DFT results

With PBE+U, we obtain for K5Mn3O6 in I-42d a maximum spin magnetic moment on a single atom of 4.430 μB.

With HSE06, we obtain for HfVO4 in P-4m2 a maximum spin magnetic moment on a single atom of 1.037 μB.